First-principles data

Compound & System & Method & Remark & Result \\
\hline
Sb-doped 2H-WSe2 (P63/mmc) with 2.08% of Se sites substituted (6.7×10²⁰ cm⁻³) & periodically doped bulk layered solid, neutral dopants, cell held at the pristine r2SCAN+rVV10 size and shape, no spin-orbit interaction & r2SCAN on r2SCAN+rVV10 geometries & not checked against measurements & host-core-aligned shift of the valence band maximum (VBM) with doping 0.060 eV; remaining spectral weight at the top of the valence band 97 %; Sb character of the VBM 3.0 %; change in CBM energy due to doping, with the host atom cores as reference 0.019 eV; conduction-band-edge spectral weight after doping 98 %; CBM weight on Sb 0.5 % \\
Tl-doped 3C-SiC (F-43m, 7.6×10²⁰ cm⁻³, 1.56% of C sites substituted) & periodic neutral impurities, r2SCAN lattice of the undoped host, spin-orbit coupling neglected & LAK on r2SCAN geometries & not checked against measurements & host-core-aligned shift of the valence band maximum (VBM) with doping -0.111 eV; remaining spectral weight at the top of the valence band 88 %; Tl character of the VBM 0.5 %; minority-spin VBM minus majority-spin VBM 0.010 eV; change in CBM energy due to doping, with the host atom cores as reference -0.030 eV; conduction-band-edge spectral weight after doping 95 % \\
GaN:Mn (P63mc, [Mn] = 1.2×10²¹ cm⁻³, 2.78% of Ga sites) & ordered neutral dopants, r2SCAN lattice parameters of the pristine host, site symmetry 3m, spin-orbit coupling neglected & LAK on r2SCAN geometries & not checked against measurements & host-core-aligned shift of the valence band maximum (VBM) with doping -0.079 eV; remaining spectral weight at the top of the valence band 81 %; Mn character of the VBM 1.5 %; minority-spin VBM minus majority-spin VBM 0.048 eV; change in CBM energy due to doping, with the host atom cores as reference 0.052 eV; conduction-band-edge spectral weight after doping 99 % \\
ZnSe (space group F-43m) doped with 3.4×10²⁰ cm⁻³ I occupying 1.56% of the Se sublattice & periodic neutral impurities, r2SCAN lattice of the undoped host, spin-orbit coupling neglected & r2SCAN & not checked against measurements & host-core-aligned shift of the valence band maximum (VBM) with doping -0.020 eV; remaining spectral weight at the top of the valence band 98 %; I character of the VBM 0.5 %; change in CBM energy due to doping, with the host atom cores as reference -0.015 eV; conduction-band-edge spectral weight after doping 99 %; CBM weight on I 0.5 % \\
cubic SrTiO3 (Pm-3m) with Ge/(Ge+Ti) = 6.25% (1.0×10²¹ cm⁻³) & periodic neutral impurities, r2SCAN lattice of the undoped host, spin-orbit coupling neglected & HSE06 on r2SCAN geometries & not checked against measurements & host-core-aligned shift of the valence band maximum (VBM) with doping 0.010 eV; remaining spectral weight at the top of the valence band 100 %; Ge character of the VBM 0.0 %; change in CBM energy due to doping, with the host atom cores as reference 0.049 eV; conduction-band-edge spectral weight after doping 83 %; CBM weight on Ge 0.0 % \\
InAlP2 in the P-4m2 structure with 12.5% Ge occupancy of the In sublattice (1.4×10²¹ cm⁻³) & chemically ordered alloy, periodic neutral impurities, r2SCAN lattice of the undoped host, spin-orbit coupling neglected & HSE06 on r2SCAN geometries & not checked against measurements & host-core-aligned shift of the valence band maximum (VBM) with doping -0.053 eV; remaining spectral weight at the top of the valence band 96 %; Ge character of the VBM 0.8 %; minority-spin VBM minus majority-spin VBM 0.030 eV; change in CBM energy due to doping, with the host atom cores as reference -0.091 eV; conduction-band-edge spectral weight after doping 97 % \\
Ce_Zn-doped Zn2SnO4 (P4122) at 3.12% Zn-site occupancy, 7.7×10²⁰ cm⁻³ & neutral dopants periodically arranged on sites with 4-fold oxygen coordination, undoped lattice constants from r2SCAN, SOC omitted & r2SCAN & not checked against measurements; the relaxation didn't fully converge & host-core-aligned shift of the valence band maximum (VBM) with doping -0.036 eV; remaining spectral weight at the top of the valence band 97 %; Ce character of the VBM 0.1 %; minority-spin VBM minus majority-spin VBM 0.000 eV; change in CBM energy due to doping, with the host atom cores as reference 0.036 eV; conduction-band-edge spectral weight after doping 95 % \\
Zn2SnO4 (P4122):H_O 3.12%, 1.5×10²¹ cm⁻³ & ordered neutral dopant array, site next to 3 zinc and 1 tin atoms, undoped r2SCAN cell, site symmetry 1, no spin-orbit coupling & r2SCAN & not checked against measurements & host-core-aligned shift of the valence band maximum (VBM) with doping -0.042 eV; remaining spectral weight at the top of the valence band 88 %; H character of the VBM 0.0 %; change in CBM energy due to doping, with the host atom cores as reference 0.243 eV; conduction-band-edge spectral weight after doping 92 %; CBM weight on H 3.0 % \\
Pb-substituted Si3Ge (P-4m2, 6.25% of Ge atoms replaced, dopant density 7.5×10²⁰ cm⁻³) & chemically ordered alloy, periodic neutral impurities, r2SCAN lattice of the undoped host, spin-orbit coupling neglected & r2SCAN & not checked against measurements & host-core-aligned shift of the valence band maximum (VBM) with doping 0.047 eV; remaining spectral weight at the top of the valence band 97 %; Pb character of the VBM 3.7 %; change in CBM energy due to doping, with the host atom cores as reference -0.048 eV; conduction-band-edge spectral weight after doping 97 %; CBM weight on Pb 5.0 % \\
In2O3 (cubic, Ia-3) with 4.17% Se occupancy of the O sublattice (1.9×10²¹ cm⁻³) & periodic neutral impurities, r2SCAN lattice of the undoped host, spin-orbit coupling neglected & HSE06 on r2SCAN geometries & not checked against measurements & host-core-aligned shift of the valence band maximum (VBM) with doping -0.055 eV; remaining spectral weight at the top of the valence band 85 %; Se character of the VBM 0.4 %; change in CBM energy due to doping, with the host atom cores as reference 0.162 eV; conduction-band-edge spectral weight after doping 94 %; CBM weight on Se 3.0 % \\
GaP (space group F-43m) doped with 7.7×10²⁰ cm⁻³ Zn occupying 3.12% of the Ga sublattice & periodic neutral impurities, r2SCAN lattice of the undoped host, spin-orbit coupling neglected & TASK on r2SCAN geometries & not checked against measurements & host-core-aligned shift of the valence band maximum (VBM) with doping 0.103 eV; remaining spectral weight at the top of the valence band 97 %; Zn character of the VBM 2.3 %; change in CBM energy due to doping, with the host atom cores as reference 0.068 eV; conduction-band-edge spectral weight after doping 99 %; CBM weight on Zn 0.7 % \\
ZnSe (space group F-43m) doped with 6.9×10²⁰ cm⁻³ In occupying 3.12% of the Zn sublattice & periodic neutral impurities, r2SCAN lattice of the undoped host, spin-orbit coupling neglected & r2SCAN & not checked against measurements; its carriers are neither clearly free nor bound & host-core-aligned shift of the valence band maximum (VBM) with doping -0.011 eV; remaining spectral weight at the top of the valence band 99 %; In character of the VBM 0.4 %; minority-spin VBM minus majority-spin VBM 0.008 eV \\
Br-doped 2H-WSe2 (P63/mmc) with 1.56% of Se sites substituted (5.0×10²⁰ cm⁻³) & periodically doped bulk layered solid, neutral dopants, cell held at the pristine r2SCAN+rVV10 size and shape, no spin-orbit interaction & TASK on r2SCAN+rVV10 geometries & not checked against measurements; its carriers are neither clearly free nor bound & host-core-aligned shift of the valence band maximum (VBM) with doping -0.022 eV; remaining spectral weight at the top of the valence band 99 %; Br character of the VBM 0.1 %; minority-spin VBM minus majority-spin VBM 0.021 eV \\